First-principles data

Compound; Symmetry; Functional; Result
scandium rhodium gallium germanide (Sc3RhGa3Ge2); P-62m; DFT (r2SCAN); "elastic modulus c11 189 GPa; elastic modulus c12 62.8 GPa; elastic modulus c13 73.1 GPa; elastic modulus c33 206 GPa; elastic modulus c44 89.9 GPa"
ZnBaP2O7; P-1; DFT (r2SCAN); "elastic modulus c44 32.4 GPa; elastic modulus c55 26.8 GPa; elastic modulus c66 27.2 GPa; elastic modulus c14 -0.3 GPa; elastic modulus c15 8.4 GPa; elastic modulus c16 2.9 GPa"
yttrium scandium selenide (YSc2Se); Cmcm; DFT (r2SCAN); "elastic modulus c11 131 GPa; elastic modulus c12 40.6 GPa; elastic modulus c13 49.9 GPa; elastic modulus c22 128 GPa; elastic modulus c23 35.5 GPa; elastic modulus c33 111 GPa"
TiZrCSe; P63mc; DFT (r2SCAN); "elastic modulus c11 293 GPa; elastic modulus c12 90.1 GPa; elastic modulus c13 95.2 GPa; elastic modulus c33 319 GPa; elastic modulus c44 132 GPa"
calcium iron palladium oxide (Ca2FePdO6); C2/m; r²SCAN+U; "elastic modulus c44 39.9 GPa; elastic modulus c55 54.8 GPa; elastic modulus c66 25.9 GPa; elastic modulus c15 -4.2 GPa; elastic modulus c25 3.8 GPa; elastic modulus c35 -27.0 GPa"
Sc-Rh-Ga compound Sc2Rh3Ga; P-3m1; DFT (r2SCAN); "elastic modulus c11 267 GPa; elastic modulus c12 119 GPa; elastic modulus c13 119 GPa; elastic modulus c33 267 GPa; elastic modulus c44 78.4 GPa; elastic modulus c14 -5.4 GPa"
barium tin arsenide (Ba2SnAs2); P21/c; r²SCAN+rVV10; elastic modulus c46 -7.1 GPa
rhodium tantalum sulfide (Rh2Ta9S6); P-62m; DFT (r2SCAN); "elastic modulus c11 195 GPa; elastic modulus c12 113 GPa; elastic modulus c13 102 GPa; elastic modulus c33 212 GPa; elastic modulus c44 67.0 GPa"
CuTe2I; P21/c; r²SCAN+rVV10; "elastic modulus c11 68.0 GPa; elastic modulus c12 22.6 GPa; elastic modulus c13 12.7 GPa; elastic modulus c22 21.0 GPa; elastic modulus c23 12.5 GPa; elastic modulus c33 27.7 GPa"
LBO (LiB3O5); -; DFT (r2SCAN); "elastic modulus c44 73.9 GPa; elastic modulus c55 87.6 GPa; elastic modulus c66 42.3 GPa"
Ca-Mg-Pt compound CaMg2Pt; Pnma; DFT (r2SCAN); "elastic modulus c44 26.9 GPa; elastic modulus c55 23.3 GPa; elastic modulus c66 36.1 GPa"
Ga2Ag2GeO6; C2/m; DFT (r2SCAN); elastic modulus c46 1.2 GPa
Zn-Ga-Sn compound ZnGa6Sn2; C2/m; DFT (r2SCAN); "elastic modulus c11 58.1 GPa; elastic modulus c12 55.1 GPa; elastic modulus c13 41.4 GPa; elastic modulus c22 67.4 GPa; elastic modulus c23 49.2 GPa; elastic modulus c33 62.0 GPa"
Ag2GeF6; P21/c; DFT (r2SCAN); "elastic modulus c44 7.1 GPa; elastic modulus c55 6.3 GPa; elastic modulus c66 4.4 GPa; elastic modulus c15 -2.0 GPa; elastic modulus c25 -4.5 GPa; elastic modulus c35 -3.9 GPa"
V-Ru-Zn compound V3Ru4Zn; Pmmm; DFT (r2SCAN); "elastic modulus c11 398 GPa; elastic modulus c12 178 GPa; elastic modulus c13 180 GPa; elastic modulus c22 384 GPa; elastic modulus c23 173 GPa; elastic modulus c33 404 GPa"
BaGeSi3O9; P-6c2; DFT (r2SCAN); "elastic modulus c11 223 GPa; elastic modulus c12 77.8 GPa; elastic modulus c13 91.2 GPa; elastic modulus c33 261 GPa; elastic modulus c44 65.7 GPa"